Calculated properties

Crystal & Symmetry & Functional & Unit cell dimension a [Å] & b-axis lattice constant [Å] & c-axis lattice parameter [Å] & Calculated density [g/cc] & Mean NN distance [Å] \\
\hline
GaAl$_{5}$As$_{6}$ & Pmm2 & GGA-PBEsol & 4.017 & 12.06 & 5.672 & 3.953 & 2.458 \\